{"formula": "NiPt2Ag2Fe5", "sg": "Pmm2", "xc": "HISS", "D(E) averaged from about 0.4 eV below to about 0.4 eV above EF [states/eV per atom]": 0.303, "spin polarization near EF [%]": -41.25, "largest atomic spin magnetic moment [Bohr magnetons]": 3.430}
{"formula": "Co3Y2Ge", "sg": "P63/mmc", "xc": "optB86b-vdW", "D(E) averaged from about 0.4 eV below to about 0.4 eV above EF [states/eV per atom]": 1.184}
{"formula": "Sn3Ge3Si8", "sg": "R3m", "case": "H_Ge (site 3 of 3), 1 out of 9", "xc": "DFT (PBEsol)", "remark": "doubtful: it relaxed to a cell whose proportions differ from the given one's by over 8%", "D(E) averaged from about 0.4 eV below to about 0.4 eV above EF [states/eV per atom]": 0.146}
{"formula": "Pd3MgCa2Sb4", "sg": "P-4m2", "xc": "hybrid DFT (HSE06)", "D(E) averaged from about 0.4 eV below to about 0.4 eV above EF [states/eV per atom]": 0.293}